DFT-PBEsol gives the band of the Ge-Si stretch of SiH2 bonded to Cl and Ge (mixed with the motion of the slab's own bonds; one mode per cell) at the reacting site after the step SiH2Cl2(g) → SiH2Cl* + Cl* (at two bonded surface atoms (bare Ge and bare Ge)) on otherwise hydrogen-covered silicon (110) face (1.3 nm² cell) (remark: the product may have lower forms; less sure, as it couples to atoms that were held) a harm. freq. of 330 cm-1.